First-principles data

We ran r²SCAN+rVV10 on monoclinic rubidium promethium protactinium sulfide (Rb2Pm2PaS6) (No. 12) and found that its absolute local spin moment on Pa with SOC included and 4f moments omitted is 0.87 μ_B and its total spin magnetization (SOC included, 4f moments excluded) is 0.95 μB per formula unit.
When monoclinic cesium praseodymium protactinium sulfide (Cs2Pr2PaS6) (No. 12) is calculated with r²SCAN+rVV10, the absolute local spin moment on Pa with SOC included and 4f moments omitted is 0.86 μ_B and the total spin magnetization (SOC included, 4f moments excluded) is 0.95 μB per formula unit.
We ran r²SCAN on Ba2TmReO6 (Fm-3m) and found that its absolute local spin moment on Re with SOC included and 4f moments omitted is 0.90 μ_B and its total spin magnetization (SOC included, 4f moments excluded) is 1.93 μB per formula unit.
We ran r²SCAN+rVV10 on K2Nd2US6 (C2/m) and found that its absolute local spin moment on U with SOC included and 4f moments omitted is 1.80 μ_B.
We ran r²SCAN on double perovskite IrLiNd2O6 and found that its absolute local spin moment on Ir with SOC included and 4f moments omitted is 0.71 μ_B.
When anti-Th3P4-type Bi3Tb4 is calculated with r²SCAN+rVV10, the absolute local spin moment on Tb with SOC included and 4f moments omitted is 0.31 μ_B and the total spin magnetization (SOC included, 4f moments excluded) is 2.61 μB per formula unit.
When cubic intermetallic Nd4Bi3 (No. 220) is calculated with r²SCAN+rVV10, the absolute local spin moment on Nd with SOC included and 4f moments omitted is 0.27 μ_B and the total spin magnetization (SOC included, 4f moments excluded) is 2.33 μB per formula unit.
We ran r²SCAN on tetragonal neodymium cobalt antimonide (NdCoSb2) (No. 129) and found that its absolute local spin moment on Co with SOC included and 4f moments omitted is 1.41 μ_B.
When tetragonal promethium neptunium oxide (PmNpO4) (No. 127) is calculated with r²SCAN, the absolute local spin moment on Np with SOC included and 4f moments omitted is 1.74 μ_B and the total spin magnetization (SOC included, 4f moments excluded) is 1.91 μB per formula unit.
We ran r²SCAN+rVV10 on monoclinic cesium samarium uranium selenide (Cs2Sm2USe6) (No. 12) and found that its absolute local spin moment on U with SOC included and 4f moments omitted is 1.88 μ_B.
When K2Ho2PaSe6 (C2/m) is calculated with r²SCAN+rVV10, the absolute local spin moment on Pa with SOC included and 4f moments omitted is 0.94 μ_B and the total spin magnetization (SOC included, 4f moments excluded) is 0.95 μB per formula unit.
We ran r²SCAN on tetragonal MnOSbSm (No. 129) and found that its absolute local spin moment on Mn with SOC included and 4f moments omitted is 4.01 μ_B.
When rhombohedral neodymium neptunium oxide (NdNpO4) (No. 166) is calculated with r²SCAN, the absolute local spin moment on Np with SOC included and 4f moments omitted is 1.74 μ_B and the total spin magnetization (SOC included, 4f moments excluded) is 1.89 μB per formula unit.
When rhombohedral thallium samarium neptunium sulfide (Tl3Sm3NpS8) (No. 166) is calculated with r²SCAN+rVV10, the absolute local spin moment on Np with SOC included and 4f moments omitted is 2.80 μ_B.
We ran r²SCAN on Tm6ReO12 (R-3) and found that its absolute local spin moment on Re with SOC included and 4f moments omitted is 0.39 μ_B and its total spin magnetization (SOC included, 4f moments excluded) is 0.80 μB per formula unit.
When monoclinic thallium thulium protactinium selenide (Tl2Tm2PaSe6) (No. 12) is calculated with r²SCAN+rVV10, the absolute local spin moment on Pa with SOC included and 4f moments omitted is 0.93 μ_B and the total spin magnetization (SOC included, 4f moments excluded) is 0.95 μB per formula unit.
We ran r²SCAN+rVV10 on monoclinic rubidium promethium plutonium telluride (Rb2PmPuTe4) (No. 10) and found that its absolute local spin moment on Pu with SOC included and 4f moments omitted is 4.80 μ_B.
We ran r²SCAN on trigonal thulium actinium neptunium oxide (TmAcNpO6) (No. 163) and found that its absolute local spin moment on Np with SOC included and 4f moments omitted is 0.97 μ_B and its total spin magnetization (SOC included, 4f moments excluded) is 0.94 μB per formula unit.
When monoclinic dysprosium uranium selenide (DyUSe4) (No. 12) is calculated with r²SCAN+rVV10, the absolute local spin moment on U with SOC included and 4f moments omitted is 1.28 μ_B.
When Tb2Cu(SO4)2(TeO3)2 (P-1) is calculated with r²SCAN+U, the absolute local spin moment on Cu with SOC included and 4f moments omitted is 0.75 μ_B.
We ran r²SCAN on trigonal neodymium scandium neptunium oxide (NdScNpO6) (No. 163) and found that its absolute local spin moment on Np with SOC included and 4f moments omitted is 0.96 μ_B and its total spin magnetization (SOC included, 4f moments excluded) is 0.94 μB per formula unit.
We ran r²SCAN+rVV10 on Cs3Dy3PaS8 (R-3m) and found that its absolute local spin moment on Pa with SOC included and 4f moments omitted is 0.88 μ_B.
We ran r²SCAN+rVV10 on rhombohedral cesium promethium neptunium sulfide (Cs3Pm3NpS8) (No. 166) and found that its absolute local spin moment on Np with SOC included and 4f moments omitted is 2.81 μ_B.
We ran r²SCAN+rVV10 on K2Sm2USe6 (C2/m) and found that its absolute local spin moment on U with SOC included and 4f moments omitted is 1.88 μ_B.